NiPtCuAl (space group F-43m)
functional: EAM (force field)
cell volume per atom: 12.7 A^3/atom

Ag2SnF6 (space group P-31m)
functional: DFT-PBEsol
cell volume per atom: 15.6 A^3/atom